First-principles data

Q: What does ωB97X-D3(BJ) give for gaseous Rh(OAc)⁺ (doublet, cation of: (acetato)rhodium)?
A: The Rh Hirshfeld charge is 0.88 e, the Hirshfeld charge on the acetato ligand is 0.13 e, the Rh Hirshfeld spin population is 0.99 and the Hirshfeld spin population on the acetato ligand is 0.01.

Task: estimate the ωB97X-D3(BJ) result for gaseous RhCp(PMe3)⁺ (doublet, cation of: (cyclopentadienyl)(trimethylphosphine)rhodium).
Answer: Rh Hirshfeld charge 0.37 e, total Hirshfeld charge of the cyclopentadienyl group 0.20 e, Hirshfeld charge on the trimethylphosphine ligand 0.43 e, Rh Hirshfeld spin population 0.69, Hirshfeld spin population on the Cp ligand 0.26 and spin population on PMe₃ (Hirshfeld) 0.05

Task: estimate the ωB97X-D3(BJ) result for gaseous RhO⁺ (triplet, cation of: rhodium monoxide).
Answer: Rh Hirshfeld charge 1.05 e, O Hirshfeld charge -0.05 e, Rh Hirshfeld spin population 1.07 and O Hirshfeld spin population 0.93

Task: estimate the ωB97X-D3(BJ) result for gaseous Rh(PF3)4⁻ (singlet, anion of: tetrakis(trifluorophosphine)rhodium).
Answer: Rh Hirshfeld charge -0.13 e and Hirshfeld charge on each trifluorophosphine ligand -0.22 e

Q: What does ωB97X-D3(BJ) give for gaseous Rh(iPr-amd)(CO)2 (name: dicarbonyl(N,N'-diisopropylacetamidinato)rhodium)?
A: The Rh Hirshfeld charge is 0.22 e, the Hirshfeld charge on the N,N'-diisopropylacetamidinato ligand is -0.12 e and the sum of the C and O Hirshfeld charges in each carbonyl ligand is -0.05 e.

Q: What does ωB97X-D3(BJ) give for gaseous RhH3⁻ (doublet, anion of: rhodium trihydride)?
A: The Rh Hirshfeld charge is -0.23 e, the least positive Hirshfeld charge at a single H center is -0.31 e, the Hirshfeld charge of the most positive hydrogen atom is -0.15 e, the Rh Hirshfeld spin population is 1.01, the minimum Hirshfeld spin population on any H atom is -0.01 and the highest Hirshfeld spin population among the hydrogen atoms is 0.00.

Q: What does ωB97X-D3(BJ) give for gaseous RhCp(CO)(N2)⁺ (doublet, cation of: carbonyl(cyclopentadienyl)(dinitrogen)rhodium)?
A: The Rh Hirshfeld charge is 0.40 e, the total Hirshfeld charge of the cyclopentadienyl group is 0.35 e, the total Hirshfeld charge of the carbon monoxide ligand is 0.12 e, the Hirshfeld charge on the dinitrogen ligand is 0.14 e, the Rh Hirshfeld spin population is 0.59 and the Hirshfeld spin population on the Cp ligand is 0.31.

Q: What does ωB97X-D3(BJ) give for gaseous RhCp(PMe3)⁻ (doublet, anion of: (cyclopentadienyl)(trimethylphosphine)rhodium)?
A: The Rh Hirshfeld charge is -0.08 e, the total Hirshfeld charge of the cyclopentadienyl group is -0.67 e, the Hirshfeld charge on the trimethylphosphine ligand is -0.26 e, the Rh Hirshfeld spin population is 0.80, the Hirshfeld spin population on the Cp ligand is 0.12 and the spin population on PMe₃ (Hirshfeld) is 0.09.

Task: estimate the ωB97X-D3(BJ) result for gaseous RhCl(CO)2⁺ (doublet, cation of: dicarbonylchlororhodium).
Answer: Rh Hirshfeld charge 0.68 e, Cl Hirshfeld charge -0.12 e, algebraically smallest Hirshfeld charge of an individual carbon monoxide ligand 0.20 e, highest q_Hirshfeld among the carbonyl ligands 0.24 e, Rh Hirshfeld spin population 0.97 and Cl Hirshfeld spin population 0.00

Task: estimate the ωB97X-D3(BJ) result for gaseous RhF4 (name: rhodium tetrafluoride).
Answer: Rh Hirshfeld charge 0.88 e, Hirshfeld atomic charge of each F -0.22 e, Rh Hirshfeld spin population 2.07 and Hirshfeld spin on each F 0.23

Q: What does ωB97X-D3(BJ) give for gaseous Rh(OAc)2⁻ (singlet, anion of: bis(acetato)rhodium)?
A: The Rh Hirshfeld charge is 0.03 e and the Hirshfeld charge on each acetato ligand is -0.51 e.

Task: estimate the ωB97X-D3(BJ) result for gaseous RhBr⁺ (quartet, cation of: rhodium monobromide).
Answer: Rh Hirshfeld charge 0.84 e, Br Hirshfeld charge 0.16 e, Rh Hirshfeld spin population 2.30 and Br Hirshfeld spin population 0.70